Computed values

We ran optB88-vdW on a neutral Cs vacancy (14-fold site) in Cs2Sr2AsSb (P4mm) (24-atom cell) (remark: doubtful: the moment doesn't fit the electron count, so bands are partly filled on this k-mesh) and found that its net magnetic moment of the simulation cell (spin only) is 0.799 Bohr magnetons and its max. atomic spin moment ms is 0.048 Bohr magnetons.

We ran TPSS on O-site P in bromellite (BeO) (6.25% P-doped) and found that its net magnetic moment of the simulation cell (spin only) is 1 Bohr magnetons and its max. atomic spin moment ms is 0.338 Bohr magnetons.

When As substituting for Te in CdHg3Se3Te (R3m) (1 in 4) is calculated with HSE06 (remark: doubtful), the net magnetic moment of the simulation cell (spin only) is 0.250 Bohr magnetons and the max. atomic spin moment ms is 0.040 Bohr magnetons.

We ran vdW-DF2 on Sb substituting for Mg (site 1 of 3) in Mg3MoO6 (R3) (1 in 21) (remark: doubtful) and found that its net magnetic moment of the simulation cell (spin only) is 0.263 Bohr magnetons and its max. atomic spin moment ms is 0.043 Bohr magnetons.

We ran HSE06 on Ag-site Hg (site 1 of 3) in InAg4Y3S8 (C2/m) (on 1 of 8 sublattice sites) (remark: doubtful) and found that its net magnetic moment of the simulation cell (spin only) is 0.000 Bohr magnetons and its max. atomic spin moment ms is 0.000 Bohr magnetons.

We ran PBEsol on a neutral Ge vacancy in Li2ZnGeO4 (Pmn21) (32-atom cell) and found that its net magnetic moment of the simulation cell (spin only) is 4 Bohr magnetons and its max. atomic spin moment ms is 0.708 Bohr magnetons.

We ran PBEsol on S-site Sb (site 1 of 3) in HgBa2S3 (Pnma) (on 1 of 24 sublattice sites) and found that its net magnetic moment of the simulation cell (spin only) is 1 Bohr magnetons and its max. atomic spin moment ms is 0.313 Bohr magnetons.

When Nb-site Ti (site 2 of 2) in NbSe2 (P63/mmc) (8.33% Ti-doped) is calculated with HSE06, the net magnetic moment of the simulation cell (spin only) is 5.345 Bohr magnetons and the max. atomic spin moment ms is 0.645 Bohr magnetons.